Computed values

Crystal; Symmetry; Functional; Result
triclinic TiCO3; No. 2; r²SCAN+U+rVV10; "volumetric mass density 3.13 g/cm3; E_hull (compound itself excluded from the hull) 41 meV/atom; electronic DOS g(EF) 0.02 per eV per atom"
orthorhombic Li2MgAs2; No. 36; r²SCAN+rVV10; "volumetric mass density 3.24 g/cm3; E_hull (compound itself excluded from the hull) 118 meV/atom; cohesive energy per atom 2.88 eV atom⁻¹"
monoclinic HfZnP; No. 15; r²SCAN+rVV10; "volumetric mass density 9.13 g/cm3; E_hull (compound itself excluded from the hull) 90 meV/atom; cohesive energy per atom 4.85 eV atom⁻¹; electronic DOS g(EF) 0.33 per eV per atom"
trigonal Li2Sc3P3S; No. 156; DFT-r2SCAN; "volumetric mass density 2.88 g/cm3; E_hull (compound itself excluded from the hull) 43 meV/atom; electronic DOS g(EF) 0.09 per eV per atom"
orthorhombic Nb2Ni3P4; No. 64; r²SCAN+rVV10; "volumetric mass density 7.04 g/cm3; E_hull (compound itself excluded from the hull) 265 meV/atom; cohesive energy per atom 5.26 eV atom⁻¹; electronic DOS g(EF) 0.59 per eV per atom"
orthorhombic Hf5Nb3; No. 71; DFT-PBEsol; "volumetric mass density 12.17 g/cm3; electronic DOS g(EF) 1.25 per eV per atom"
rhombohedral Al4As2Se3; No. 166; r²SCAN+rVV10; "volumetric mass density 4.09 g/cm3; E_hull (compound itself excluded from the hull) 118 meV/atom; cohesive energy per atom 3.95 eV atom⁻¹"
monoclinic NiPdF4; No. 14; r²SCAN+U; "volumetric mass density 5.88 g/cm3; E_hull (compound itself excluded from the hull) 28 meV/atom"